compound  method  net Bader charge on the adsorbate [e]  work function change on adsorption (one adsorbate per 0.93 nm²) [eV]  highest harmonic wavenumber of the adsorbate [cm-1]
cyclo-CCH(O)CH$_{2}$CHCHCH adsorbed on Ru(10-11)  rev-vdW-DF2  -1.07  -0.74  2981